Computed values

[r²SCAN+rVV10] rubidium palladium nickel sulfide (Rb4Pd3Ni3S8) (C2), under biaxial strain of +2% in the (001) plane: computed smallest direct gap = 1.196 eV
[r2SCAN meta-GGA] strontium ruthenium lead oxide (SrRu2PbO6) (P4/mmm), pressurized to 2 GPa: lattice constant a = 3.934 Å, lattice constant c = 7.824 Å, density = 8.130 g/cm³, mean distance to the nearest neighbour = 2.122 Å, mean distance from the Ru site to its 6 nearest neighbours = 1.963 Å
[DFT (PBEsol)] TaWC (P3m1), on the lattice of TaNbC: mean distance to the nearest neighbour = 2.161 Å, mean distance from the W site to its 3 nearest neighbours = 2.144 Å
[revTPSS] manganese vanadium bismuth antimonide (MnVBiSb) (P3m1), pressurized to 2 GPa: computed band gap = 0.00 eV
[GFN1-xTB (tight binding)] ordered In0.5Ga0.5N (P3m1), under biaxial strain of +1% in the (10-10) plane: volume = 15.2 Å³ per atom
[HSE06 hybrid DFT] Ge2Sc2Te5 (P-3m1): computed band gap = 1.04 eV
[PET-OMat-S (machine-learned potential)] AlIn4N4As (Imm2): elastic Debye temperature = 313.8 K
[optB88-vdW] ordered Hf0.25Zr0.25Ti0.5S2 (P3m1): formation energy = -1.69 eV per atom
[PET-OMAD-S (machine-learned potential)] LiGeSi (R3m): lowest optical phonon at the zone centre (negative if imaginary) = 241.5 cm⁻¹
[DFT (PBEsol)] Zr4HfC2P3 (R-3m): density of states within about 0.2 eV of the Fermi level = 0.350 states/eV per atom
[DFT (PBEsol)] hafnium titanium oxide (HfTi2O6) (P-3m1), lattice parameters set to HfZr2O6 values: mean distance to the nearest neighbour = 2.115 Å, mean distance from the Ti site to its 8 nearest neighbours = 2.163 Å
[SevenNet-l3i5+D3(BJ) (machine-learned potential)] ordered PbHf0.5Ti0.5O3 (P4mm): volume = 13.5 Å³ per atom